First-principles data

When K3SrCe2O6 (C2/m) is calculated with r2SCAN+U, the saturation magnetisation μ_0M_s is 0.055 T and the degree of spin polarisation at the Fermi energy is 100 %.
When NbCoIrAl (F-43m) is calculated with r2SCAN, the saturation magnetisation μ_0M_s is 0.40 T and the degree of spin polarisation at the Fermi energy is 90 %.
When La6Ni2N (P21/c) is calculated with r2SCAN, the saturation magnetisation μ_0M_s is 0.014 T and the degree of spin polarisation at the Fermi energy is 2 %.
When VCo₂Pd (R3̄m) is calculated with r2SCAN, the saturation magnetisation μ_0M_s is 0.26 T and the degree of spin polarisation at the Fermi energy is -57 %.
We ran r2SCAN+U on Mn₂VO₃(PO₄) (Cm) and found that its saturation magnetisation μ_0M_s is 0.88 T.
When InVF6 (Fm-3m) is calculated with r2SCAN+U, the saturation magnetisation μ_0M_s is 0.18 T.
We ran r2SCAN+U+rVV10 on YMnCl6 (C2) and found that its saturation magnetisation μ_0M_s is 0.22 T.
When Ba₂RhPt (R3m) is calculated with r2SCAN+rVV10, the saturation magnetisation μ_0M_s is 0.050 T and the degree of spin polarisation at the Fermi energy is 42 %.
When K2PbUBr8 (P2/m) is calculated with r2SCAN+U, the saturation magnetisation μ_0M_s is 0.049 T.
We ran r2SCAN on Ba₂PdCrO₆ (P3̄m1) and found that its saturation magnetisation μ_0M_s is 0.16 T.
When KEuP₄O₁₂ (P2₁) is calculated with r2SCAN, the saturation magnetisation μ_0M_s is 0.29 T.
We ran r2SCAN+rVV10 on Ba₈IrO₂ (C2/m) and found that its saturation magnetisation μ_0M_s is 0.016 T and its degree of spin polarisation at the Fermi energy is 6 %.
When BaGa₂UBr₈ (P2/m) is calculated with r2SCAN+U, the saturation magnetisation μ_0M_s is 0.050 T.
We ran r2SCAN+rVV10 on Cs3CuCd2Cl9 (P-3m1) and found that its saturation magnetisation μ_0M_s is 0.029 T and its degree of spin polarisation at the Fermi energy is -100 %.
When Fe₄RhPt (F4̄3m) is calculated with r2SCAN, the saturation magnetisation μ_0M_s is 1.87 T and the degree of spin polarisation at the Fermi energy is -52 %.
When Tl₃U₃PuTe₈ (R3̄m) is calculated with r2SCAN+rVV10, the saturation magnetisation μ_0M_s is 0.27 T and the degree of spin polarisation at the Fermi energy is 100 %.
When Ni₃CoS₄ (P4̄3m) is calculated with r2SCAN, the saturation magnetisation μ_0M_s is 0.13 T and the degree of spin polarisation at the Fermi energy is 56 %.
We ran r2SCAN on Sc₂MoMn₅B₂ (P4/mbm) and found that its saturation magnetisation μ_0M_s is 0.91 T and its degree of spin polarisation at the Fermi energy is 5 %.
When brownmillerite Ca₂MnGaO₅ (Pnma) is calculated with r2SCAN+U, the saturation magnetisation μ_0M_s is 0.42 T and the degree of spin polarisation at the Fermi energy is 100 %.
When CaNi(SeO₄)₂ (R3̄) is calculated with r2SCAN+U, the saturation magnetisation μ_0M_s is 0.16 T.
We ran r2SCAN on YMg2Ni9 (R-3m) and found that its saturation magnetisation μ_0M_s is 0.24 T and its degree of spin polarisation at the Fermi energy is -49 %.
When FeGa4 (Im-3m) is calculated with r2SCAN, the saturation magnetisation μ_0M_s is 0.25 T and the degree of spin polarisation at the Fermi energy is 66 %.
When CsBiFeCl6 (C2) is calculated with r2SCAN+U+rVV10, the saturation magnetisation μ_0M_s is 0.15 T.
When LiCl₂F₈ (C2/c) is calculated with r2SCAN+rVV10, the saturation magnetisation μ_0M_s is 0.081 T and the degree of spin polarisation at the Fermi energy is -100 %.